CuBiOSe in P4/nmm, No. 129, (1 0 1) surface, Se termination above CuO, from the bulk band edges | DFT-r2SCAN | E_vac − E_CBM 4.5 eV
MgZrN2 in R-3m, Mg vacancy | r2SCAN with HSE06 band edges (remark: further charges may be stable) | ZPL position for electron capture by a center of charge +4 1.06 eV | d_FC (electron capture, initial charge state +4) 0.86 eV
β-Si₃N₄, H hopping between interstitial positions, q = -1 | DFT-r2SCAN | E_m along [0 0 1] 0.72 eV | upper bound to the energy barrier for migration in three dimensions 2.05 eV
HgCuAgSiS₄ in I-4, No. 82, N substituting for S, in the growth environment that most promotes this defect | r2SCAN with HSE06 band edges (remark: further charges may be stable) | energy of defect formation with the Fermi level at the gap centre 2.82 eV
theta-Al₂O₃ in C2/m, No. 12, Si substituting for Al | DFT-r2SCAN | (1+/1−) thermodynamic transition level above the valence band edge 5.37 eV
alpha-As₂Te₃, (2 0 1) surface, Te termination above Te and As, from the bulk band edges | r2SCAN+rVV10 | E_vac − E_CBM 4.4 eV
AgV₂P₄O₁₄ in P-1, No. 2, (0 0 1) surface, half a layer of AgV termination above O | DFT-r2SCAN | site-projected magnetic moment of the outermost V atoms 1.30 Bohr magnetons
Co₁₂Hf₂P₇ in P-6, No. 174 | DFT-r2SCAN | nearest-neighbour bond length d(Co–P) 2.11 Å | nearest-neighbour bond length d(Hf–P) 2.74 Å